Crystal  Symmetry  Method  Result
BaLaMn₂S₅  P4/mmm, #123  DFT (r2SCAN)  formation energy -1.75 eV atom⁻¹
BaMg₆Tl₂  P4/mmm, #123  DFT (r2SCAN)  real permittivity ε′ at 633 nm -17; imaginary part of the dielectric function at 633 nm 20
CoMg₁₄O₁₆V  Pmmm, #47  DFT (r2SCAN)  average on-site plus induced spin moment μs per Co 2.81 μ_B; average on-site plus induced spin moment μs per V 2.83 μ_B
GaPt₂V  P4/mmm, #123  DFT (r2SCAN)  Pt 5d contribution to N(EF) in states per eV per Pt atom 0.23; V 3d contribution to N(EF) in states per eV per V atom 0.61; Ga 4s contribution to N(EF) in states per eV per Ga atom 0.014; Ga 4p contribution to N(EF) in states per eV per Ga atom 0.16